With r2SCAN, we obtain for orthorhombic CeCo₄PdP₃ in Cmcm a density of 7.63 g/cm³, an energy above competing phases of 101 meV/atom, a cohesive energy of 4.79 eV/atom and a states at Fermi level of 0.34 per eV per atom. With r2SCAN, we obtain for tetragonal Mn₄FeIr₅ in P4/m a density of 15.20 g/cm³, an energy above competing phases of 26 meV/atom, a cohesive energy of 5.71 eV/atom and a states at Fermi level of 0.60 per eV per atom. Calculations on monoclinic BaCuBSe₃ in P2₁/c with r2SCAN yield a density of 4.83 g/cm³, an energy above competing phases of 81 meV/atom and a cohesive energy of 4.17 eV/atom. Calculations on monoclinic NiFeO(AsO₄) in C2/c with r2SCAN+U yield a density of 4.76 g/cm³ and an energy above competing phases of 26 meV/atom. Calculations on monoclinic BiCdO₂I in C2/m with r2SCAN+rVV10 yield a density of 7.63 g/cm³ and a cohesive energy of 3.37 eV/atom. Calculations on monoclinic NiAuTe₄ in P2/m with r2SCAN yield a density of 8.06 g/cm³, an energy above competing phases of 25 meV/atom, a cohesive energy of 2.99 eV/atom and a states at Fermi level of 0.49 per eV per atom. With r2SCAN, we obtain for tetragonal LiCrTi₂O₆ in I4₁/amd a density of 4.04 g/cm³, an energy above competing phases of 54 meV/atom and a cohesive energy of 6.07 eV/atom. Calculations on monoclinic Cs₂NiO₃ in C2/c with r2SCAN yield a density of 4.17 g/cm³ and a cohesive energy of 3.59 eV/atom. With r2SCAN+rVV10, we obtain for Eu2SiS4 in P21/m a density of 4.73 g/cm³, an energy above competing phases of -38 meV/atom and a cohesive energy of 4.93 eV/atom. In the lab, it shows a density of 4.561 g/cm³ (monoclinic, single crystal, calculated from X-ray cell). Calculations on cubic HoPt₃ in Pm-3m with PBE yield a density of 17.97 g/cm³ and a states at Fermi level of 0.80 per eV per atom. With r2SCAN, we obtain for tetragonal CoNiBe₃ in P4/mmm a density of 5.70 g/cm³, an energy above competing phases of 18 meV/atom, a cohesive energy of 4.46 eV/atom and a states at Fermi level of 0.27 per eV per atom. Calculations on NaCu4S3 in R-3m with r2SCAN yield a density of 4.85 g/cm³, an energy above competing phases of 4 meV/atom, a cohesive energy of 3.67 eV/atom and a states at Fermi level of 0.49 per eV per atom. Calculations on monoclinic KLi₄Br₅ in Cc with r2SCAN yield a density of 2.73 g/cm³, an energy above competing phases of 37 meV/atom and a cohesive energy of 3.14 eV/atom. Calculations on Ca2LuRuO6 in P42/n with r2SCAN yield a density of 5.97 g/cm³, an energy above competing phases of 30 meV/atom and a cohesive energy of 5.90 eV/atom. Calculations on PH3 in R3m with r2SCAN+D4 yield a density of 0.89 g/cm³ and an energy above competing phases of 15 meV/atom. Experiment gives PH3 (phase not stated) a density of 0.896 g/cm³ (138 K, X-ray density, X-ray diffraction). With r2SCAN+rVV10, we obtain for orthorhombic Ag₂CdSe₂ in Cmc2₁ a density of 6.03 g/cm³ and a cohesive energy of 2.87 eV/atom.